Computed values

TaMnRuRh(111) surface (space group F-43m), outermost layer half a plane of Rh, subsurface Ta by r2SCAN -> work function 4.00 eV